Calculated properties

Formula	System	Method	Nearest-neighbour H–Pb distance, charge state +1 [Å]	H displacement from the ideal lattice site, charge state +1 [Å]
rock salt lead selenide	H on the Se site (H_{Se})	DD-RSH-CAM	2.26	1.02